Calculated properties

compound & space group & system & measured & theory & remark & result \\
\hline
K$_{3}$TaSb$_{2}$O$_{9}$ & Cmmm & - & - & MACE-MPA-0 (machine-learned potential) & - & compression modulus 149 GPa \\
CuIn$_{4}$(110) slab & Ccce & t$_{film}$ = 10.9 Å & - & r2SCAN & - & electron work function 4.21 eV \\
Ge$_{2}$SnSi$_{3}$N$_{8}$ & Cm & - & - & HSE06 & - & calculated electronic band gap 2.96 eV \\
SiC$_{4}$ & R3m & B$_{\mathrm{C}}$ (site 8 of 8), on 1 of 32 sublattice sites & - & LDA & doubtful: it includes the strain energy of another functional's geometry & ΔE$_{sub}$ 2.18 eV \\
TaHgS2 & R-3m & (11-20) surface, 9.9 Å film & - & PBEsol & - & N(E) within ~0.2 eV of E$_{F}$ 0.247 states/eV per atom \\
rock salt TiN & - & - & band gap 0 eV (rock-salt (B1), a metal, no gap) & vdW-DF-cx & - & calculated electronic band gap 0.00 eV \\
Cs3Rb3Cl3IBr2 & Cmm2 & neutral Cl vacancy (next to 2 Br, 4 Cl, 4 Cs and 4 Rb), 36-atom cell & - & r2SCAN & - & calculated maximum bandgap in the neighbourhood of the Fermi energy 3.628 eV; calculated energy gap between occupied and unoccupied states 0.680 eV \\
K$_{4}$CdAs$_{2}$ & R$\bar{3}$m & Sr$_{\mathrm{K}}$ (10-fold site), on 1 of 16 sublattice sites & - & PBEsol & - & ΔE$_{sub}$ -0.39 eV \\
zinc-blende SiGe & F-43m & (110) surface, 9.9 Å film, hydrogen-capped & - & optB86b-vdW & - & IP 4.69 eV \\
Zn2TeSe & Pmc21 & - & - & PBEsol & - & aggregate shear-wave velocity V$_{S}$ 2.133 km/s; Debye temperature derived from elastic moduli 242.5 K \\
zinc-blende CuCl & F-43m & (110) surface, 17.3 Å film & - & HSEsol & doubtful: the cells may differ in a second way, such as a distortion that only some of them made, so their differences needn't come from the stated change & conduction band minimum below the vacuum level 3.71 eV \\
wurtzite InAs & P63mc & (10-10) surface, 3.7 Å film & InAs (F-43m): ionisation energy 5.31 eV (photothreshold) & WC & - & IP 5.06 eV \\
ZnTe(110) slab & F$\bar{4}$3m & t$_{film}$ = 17.5 Å & surface energy 0.56 J/m² ((110) face, fracture energy, fracture experiments) & PBE+D3 & doubtful: it includes the strain energy of another functional's geometry & γ$_{surf}$ 0.43 J/m² \\
Li$_{3}$FeN$_{2}$ & C2/c & V$_{\mathrm{Fe}}^{0}$, 24-atom host supercell & - & PBEsol & - & N(E) within ~0.4 eV of E$_{F}$ 0.336 states/eV per atom; spin polarisation of the electronic states near the Fermi level 8.90 %; total spin moment per cell 5.513 μ_B; maximum local spin moment 1.377 μ_B \\
HfZr$_{2}$TiS$_{8}$ & Amm2 & two-dimensional (2D) nanosheet, 1 layer thick & - & HSE06 & - & calculated electronic band gap 1.78 eV \\
Mg$_{6}$ZnO$_{7}$ & C2/m & Zn$_{\mathrm{Mg}}^{0}$ (site 2 of 3), 42-atom host supercell & - & PBEsol & - & mean radial displacement of the defect's first coordination shell (positive outward) 0.027 Å; max. displacement of host atoms 0.029 Å \\
SnC$_{3}$O$_{8}$ & C2 & B$_{\mathrm{C}}$ (site 2 of 2), on 1 of 6 sublattice sites & - & PBEsol & - & total spin moment per cell 1 μ_B; maximum local spin moment 0.127 μ_B \\
KC(100) slab & Immm & t$_{film}$ = 11.7 Å & - & HSE03 & - & conduction band minimum below the vacuum level 0.95 eV \\
ordered Cd$_{0.5}$Hg$_{0.5}$Te & P$\bar{4}$m2 & - & - & PBEsol & - & volume 34.4 Å³ per atom \\
ordered In$_{0.25}$Al$_{0.75}$N(11$\bar{2}$0) slab & P3m1 & t$_{film}$ = 4.8 Å & - & PET-OMAD-S (machine-learned potential) & - & γ$_{surf}$ 1.92 J/m² \\
HT-clinoenstatite MgSiO$_{3}$(001) slab & - & t$_{film}$ = 4.9 Å & - & PBE+D3 & - & IP 5.82 eV \\
HfSnSi$_{2}$O$_{8}$ & I$\bar{4}$m2 & Al$_{\mathrm{Si}}$ (site 1 of 2), on 1 of 6 sublattice sites & - & MACE-MPA-0 (machine-learned potential) & - & ΔE$_{sub}$ 1.31 eV \\
MgZnSc$_{4}$N$_{4}$F$_{4}$ & F$\bar{4}$3m & - & - & SevenNet-0 (machine-learned potential) & - & MgSc$_{2}$N$_{2}$F$_{2}$–ZnSc$_{2}$N$_{2}$F$_{2}$ mixing energy (F$\bar{4}$3m endmembers as reference) -22.70 meV/atom; Poisson's ratio (Voigt–Reuss–Hill average) 0.377; v$_{L}$ (polycrystal) 6.353 km/s; aggregate shear-wave velocity V$_{S}$ 2.819 km/s; Debye temperature derived from elastic moduli 397.9 K \\
La$_{2}$YH$_{6}$F$_{3}$ & R$\bar{3}$m & - & - & PBEsol & - & average high-frequency dielectric constant 4.246 \\
TaVN$_{2}$(100) slab & Imm2 & t$_{film}$ = 7.2 Å & - & PBEsol & - & N(E) within ~0.2 eV of E$_{F}$ 0.695 states/eV per atom \\
VCrP$_{2}$Se$_{8}$ & C2 & two-dimensional (2D) nanosheet, N = 2 layers & - & LDA & - & electron work function 5.17 eV \\
Al$_{3}$InP$_{2}$AsSb & Pmm2 & - & - & GFN1-xTB (tight binding) & - & maximum phonon frequency at Γ (simulation cell) 432.4 1/cm; In$_{4}$P$_{2}$AsSb–Al$_{4}$P$_{2}$AsSb mixing energy (Pmm2 endmembers as reference) -213.9 meV/atom \\
SnC & P63mc & Ga substituting for Sn (site 2 of 2), 1 in 16 & - & LDA & doubtful: it includes the strain energy of another functional's geometry & ΔE$_{sub}$ 0.29 eV \\
ZnAl$_{2}$O$_{4}$ & Cmcm & - & ZnAl2O4 (Fd-3m): formation enthalpy -2071 kJ/mol (298 K) & SevenNet-0 (machine-learned potential) & - & ΔE$_{f}$ -2.49 eV per atom \\
CoCl$_{2}$ & - & V$_{\mathrm{Cl}}^{0}$ in a sheet, 36-atom host supercell & - & PBE & - & total spin moment per cell 35 μ_B; maximum local spin moment 2.483 μ_B \\
Bi$_{6}$Te$_{6}$SeS$_{2}$ & - & two-dimensional (2D) nanosheet & - & HSE06 & - & conduction band minimum below the vacuum level 4.38 eV \\
PbZnO2 & P4/nmm & neutral Pb-on-Zn antisite, 32-atom cell, from the pure elements & - & PBEsol & - & ΔE$_{f}$ 1.31 eV \\